Simulation summary

vdW-DF2 gives mercury(II) cyanamide (R-3m) an elastic constant C11 of 69.47 GPa, an elastic constant C12 of 49.67 GPa, an elastic constant C13 of 49.68 GPa, an elastic constant C33 of 152.0 GPa and an elastic constant C44 of 5.41 GPa.

PET-OMat-S (machine-learned potential) gives Cd5CaP4 (P-3m1) an elastic constant C11 of 84.44 GPa, an elastic constant C12 of 64.66 GPa, an elastic constant C13 of 34.31 GPa, an elastic constant C33 of 83.31 GPa and an elastic constant C44 of -13.29 GPa.

r2SCAN gives PbSiC (P-3m1) (remark: doubtful: the cell is unstable against strain in DFT) an elastic constant C11 of 98.94 GPa, an elastic constant C12 of 39.91 GPa, an elastic constant C13 of 22.08 GPa, an elastic constant C33 of 85.20 GPa and an elastic constant C44 of -15.52 GPa.

HISS predicts that In2Y2BN5 (R-3m) (remark: doubtful: the cell is unstable against strain in DFT) has an elastic constant C11 of 72.11 GPa, an elastic constant C12 of 442.6 GPa, an elastic constant C13 of 120.8 GPa, an elastic constant C33 of 370.2 GPa and an elastic constant C44 of 53.99 GPa.

PET-OMat-S (machine-learned potential) gives MgNaKTe2 (I-4m2) an elastic constant C11 of 37.22 GPa, an elastic constant C12 of 8.09 GPa, an elastic constant C13 of 6.07 GPa, an elastic constant C33 of 30.04 GPa and an elastic constant C44 of -1.35 GPa.

PET-OMat-S (machine-learned potential) predicts that SnIn4Sb (P4/mmm) has an elastic constant C11 of 36.65 GPa, an elastic constant C12 of 40.84 GPa, an elastic constant C13 of 29.68 GPa, an elastic constant C33 of 34.11 GPa and an elastic constant C44 of 3.10 GPa.

PET-OMat-S (machine-learned potential) predicts that GaPt4Ba (F-43m) (remark: doubtful: the cell is unstable against strain in DFT) has an elastic constant C11 of 162.6 GPa, an elastic constant C12 of 94.26 GPa and an elastic constant C44 of -226.6 GPa.

PET-OMAD-S (machine-learned potential) gives AuLuSSe (R-3m) an elastic constant C11 of 85.82 GPa, an elastic constant C12 of 87.61 GPa, an elastic constant C13 of 49.31 GPa, an elastic constant C33 of 86.42 GPa and an elastic constant C44 of 25.12 GPa.

PBEsol gives cadmium cyanamide (C2/m) an elastic constant C11 of 119.4 GPa, an elastic constant C12 of 61.51 GPa, an elastic constant C13 of 81.27 GPa, an elastic constant C33 of 264.3 GPa and an elastic constant C44 of 11.72 GPa.

PET-OMat-S+D3(BJ) (machine-learned potential) gives MgAl2Se4 (I422) an elastic constant C11 of -21.39 GPa, an elastic constant C12 of 109.8 GPa, an elastic constant C13 of 20.75 GPa, an elastic constant C33 of 132.0 GPa and an elastic constant C44 of 19.34 GPa.

EAM (force field) predicts that Al4CuW (P4/mmm) (remark: doubtful: it relaxed to a cell whose proportions differ from the given one's by over 8%) has an elastic constant C11 of 49.26 GPa, an elastic constant C12 of 101.9 GPa, an elastic constant C13 of 66.55 GPa, an elastic constant C33 of 84.92 GPa and an elastic constant C44 of 16.16 GPa.

PBEsol predicts that NbTlBa2O6 (I4/m) has an elastic constant C11 of 210.0 GPa, an elastic constant C12 of 87.85 GPa, an elastic constant C13 of 104.1 GPa, an elastic constant C33 of 228.0 GPa and an elastic constant C44 of -0.45 GPa.

GFN1-xTB (tight binding) predicts that Bi3GaSe6 (R3m) has an elastic constant C11 of 60.34 GPa, an elastic constant C12 of 61.60 GPa, an elastic constant C13 of 28.84 GPa, an elastic constant C33 of 50.17 GPa and an elastic constant C44 of 7.48 GPa.

PET-OMat-S (machine-learned potential) gives InCu2SbO6 (R3) an elastic constant C11 of 152.4 GPa, an elastic constant C12 of 216.2 GPa, an elastic constant C13 of 107.2 GPa, an elastic constant C33 of 205.4 GPa and an elastic constant C44 of -54.50 GPa.

PBEsol predicts that HgPb3STe3 (R3m) (remark: doubtful: the cell is unstable against strain in DFT) has an elastic constant C11 of 62.97 GPa, an elastic constant C12 of 51.66 GPa, an elastic constant C13 of 41.28 GPa, an elastic constant C33 of 65.69 GPa and an elastic constant C44 of -11.46 GPa.

MACE-MPA-0 (machine-learned potential) gives LaRh2B2P (I4/mmm) an elastic constant C11 of 247.5 GPa, an elastic constant C12 of 134.3 GPa, an elastic constant C13 of 65.03 GPa, an elastic constant C33 of 188.8 GPa and an elastic constant C44 of -1.86 GPa.

MACE-MPA-0 (machine-learned potential) predicts that BaAgZn2 (Fm-3m) (remark: doubtful: the cell is unstable against strain in DFT) has an elastic constant C11 of 30.20 GPa, an elastic constant C12 of 23.73 GPa and an elastic constant C44 of -36.30 GPa.

PET-OMat-S (machine-learned potential) gives lanthanum lutetium oxide (P3m1) an elastic constant C11 of 201.8 GPa, an elastic constant C12 of 140.4 GPa, an elastic constant C13 of 77.80 GPa, an elastic constant C33 of 140.2 GPa and an elastic constant C44 of 60.88 GPa.

PBEsol gives SnIn2Au (I-4m2) (remark: doubtful: the cell is unstable against strain in DFT) an elastic constant C11 of 55.42 GPa, an elastic constant C12 of 78.59 GPa, an elastic constant C13 of 64.00 GPa, an elastic constant C33 of 66.42 GPa and an elastic constant C44 of 4.42 GPa.

PBEsol gives Pd5Ge (R32) (remark: doubtful: the cell is unstable against strain in DFT) an elastic constant C11 of 229.5 GPa, an elastic constant C12 of 223.3 GPa, an elastic constant C13 of 142.0 GPa, an elastic constant C33 of 292.0 GPa and an elastic constant C44 of 8.11 GPa.

rVV10 predicts that PbSc2S4 (R-3m) has an elastic constant C11 of 54.97 GPa, an elastic constant C12 of 24.50 GPa, an elastic constant C13 of 18.14 GPa, an elastic constant C33 of 33.31 GPa and an elastic constant C44 of -1.13 GPa.

MACE-MPA-0 (machine-learned potential) gives ZnNiRhZr (F-43m) (remark: doubtful: the cell is unstable against strain in DFT) an elastic constant C11 of 150.1 GPa, an elastic constant C12 of 155.1 GPa and an elastic constant C44 of 63.60 GPa.

PBEsol gives PbCdZn6Se8 (P-42m) (remark: doubtful: the cell is unstable against strain in DFT) an elastic constant C11 of 72.89 GPa, an elastic constant C12 of 48.76 GPa, an elastic constant C13 of 48.74 GPa, an elastic constant C33 of 73.55 GPa and an elastic constant C44 of -11.16 GPa.

PBEsol gives NaK2PO4 (I-4) (remark: doubtful: the cell is unstable against strain in DFT) an elastic constant C11 of 98.71 GPa, an elastic constant C12 of 14.03 GPa, an elastic constant C13 of 36.35 GPa, an elastic constant C33 of 46.65 GPa and an elastic constant C44 of -75.93 GPa.